With DFT-PBEsol, we obtain for Rh4NiZn (C2/m) a Debye temperature derived from elastic moduli of 432.8 K.

Calculations on KAs(001) surface (P2_12_12_1) (11.5 Å thin film) with DFT-r2SCAN yield a specific surface energy of 0.23 J/m2.

With DFT-HSE06, we obtain for HfTiIr2Ni4Ge4 (I4mm) a cell volume per atom of 13.8 Å³/atom.

Calculations on CsReCl6(11-20) surface (R-3) (9.3 Å thin film) with HSE12s (remark: doubtful: this k-mesh is coarse for a metal) yield an ionization potential of 7.61 eV.

Calculations on a neutral In vacancy (10-fold site) in In5Al (Fmmm) (24-atom cell) with DFT-r2SCAN yield an electronic DOS in a window of about ±0.4 eV centered on the Fermi energy of 0.451 states/eV per atom.

With DFT-r2SCAN, we obtain for Lu4Sn3GeO14 (R-3m) a cell volume per atom of 12.1 Å³/atom.

Calculations on NaGdSe2(11-20) surface (R-3m) (4.1 Å thin film) with HSEsol yield a magnetic moment of 1.75 μB/atom.

With DFT-HSE06, we obtain for Cl substituting for O (next to 2 Bi and 1 In) in InBiO4 (P2/c) (1 in 16) a calculated width of the largest electronic gap close to E_F of 1.524 eV and a calculated E_gap (HOMO-LUMO) of 0.000 eV.

With HISS+SOC, we obtain for the (100) surface of AgAlO2 (Pna21) (8.0 Å film) an ionization potential of 6.60 eV.

With ADP (force field), we obtain for the (311) surface of Cr (Im-3m) (11.5 Å film) a specific surface energy of 2.35 J/m2. When Cr (bcc, Im-3m) is measured, the mean surface energy is 2.2 J/m².

With DFT-r2SCAN, we obtain for Zr4TiIn3(100) surface (I4/mmm) (6.5 Å thin film) a work function of 3.82 eV.

Calculations on a freestanding sheet of Pd5SnTe2 with SOGGA yield a work function of 4.28 eV.